Calculated properties

crystal; symmetry; case; method; remark; result
β-silicon nitride; -; P replacing N (P_N), 6h N site, charge -2, P relaxed off-centre, no free-carrier scattering, direction-averaged; HSE06 (partly with r2SCAN force constants) + T-matrix and Boltzmann transport; "the same calculation in r2SCAN missed its lab check on dopants that give free carriers; the defect's scattering is probably a little low; this method makes the pure crystal's conductivity far too high"; "phonon thermal conductivity at 300 K and a defect density of 1 × 10¹⁷ cm⁻³ 204 W/(m·K); phononic thermal conductivity at 300 K with 1 × 10¹⁸ defects per cubic centimeter 198 W/(m·K); lattice heat conductivity for 1 × 10¹⁹ defects per cubic centimeter at 300 K 160 W/(m·K); phonon thermal conductivity at 300 K and a defect density of 1 × 10²⁰ cm⁻³ 80.6 W/(m·K); phononic thermal conductivity at 300 K with 1 × 10²¹ defects per cubic centimetre 33.2 W/(m·K)"
wurtzite AlN; P63mc; interstitial Ru, charge +2, no free-carrier scattering, averaged over directions; PBEsol (partly with r2SCAN force constants) + T-matrix and Boltzmann transport; "the same calculation in r2SCAN missed its lab check on dopants that give free carriers; the defect's scattering is probably a little low"; "phonon thermal conductivity at 300 K and a defect density of 1 × 10¹⁷ cm⁻³ 312 W/(m·K); phononic thermal conductivity at 300 K with 1 × 10¹⁸ defects per cubic centimeter 303 W/(m·K); lattice heat conductivity for 1 × 10¹⁹ defects per cubic centimeter at 300 K 243 W/(m·K); phonon thermal conductivity at 300 K and a defect density of 1 × 10²⁰ cm⁻³ 106 W/(m·K); phononic thermal conductivity at 300 K with 1 × 10²¹ defects per cubic centimetre 30.2 W/(m·K)"
bixbyite indium(III) oxide; -; P replacing O (P_O), charge state +3, P relaxed off-center, resembling an interstitial–vacancy pair, free-carrier scattering neglected; r2SCAN + T-matrix and Boltzmann transport; "this method missed its lab check on dopants that give free carriers; the defect's scattering is probably a little low; rough, as it's largely extrapolated to long waves"; phononic thermal conductivity at 300 K with 1 × 10²¹ defects per cubic centimetre 3.45 W/(m·K)
indium gallium zinc oxide (ZnInGaO4); R3m; Be replacing Ga (Be_Ga), ordered approximant, net defect charge -1 e, 1×10²⁶ defects/m³, e-ph scattering omitted; HSE06 (partly with r2SCAN force constants) + T-matrix and Boltzmann transport; "the same calculation in r2SCAN missed its lab check on dopants that give free carriers; the defect's scattering is probably a little low; the real, disordered material conducts heat much less well"; c-axis lattice thermal conductivity κL at 300 K 15.9 W/(m·K)
α-gallium(III) oxide; -; Ni replacing Ga (Ni_Ga), q = -1, 2 unpaired e⁻, directional avg., excl. free-carrier scattering; r2SCAN + T-matrix and Boltzmann transport; "this method missed its lab check on dopants that give free carriers; the defect's scattering is probably a little low; leaves out scattering by the defect's spin or reorientation"; "phonon thermal conductivity at 300 K and a defect density of 1 × 10¹⁷ cm⁻³ 16.3 W/(m·K); phononic thermal conductivity at 300 K with 1 × 10¹⁸ defects per cubic centimeter 16.3 W/(m·K); lattice heat conductivity for 1 × 10¹⁹ defects per cubic centimeter at 300 K 16.3 W/(m·K); phonon thermal conductivity at 300 K and a defect density of 1 × 10²⁰ cm⁻³ 16.1 W/(m·K); phononic thermal conductivity at 300 K with 1 × 10²¹ defects per cubic centimetre 14.3 W/(m·K)"